Calculated properties

When Hg5CdS2Se4 in P1, No. 1 is calculated with r2SCAN+rVV10 (remark: doubtful: it includes the strain energy of another functional's geometry), the E_mix (ref. Cd3SSe2 and Hg3SSe2, both Cc) is 0.265 meV atom⁻¹.